Computed values

DFT (PBEsol) run on (10-10) HfCu2Al surface [P6_3/mmc, hexagonal], 10.8 Å thick film finished: work function = 3.98 eV